amorphous InGaZnO4, Ga atom (bonded to 4 O at 1.81 to 1.93 Å), undefected host, quenched structure no. 3 by HSE06 on r²SCAN geometries (remark: such values missed their lab check; a learned potential made the glass) => ⁷¹Ga QCC (C_Q) 31.0 MHz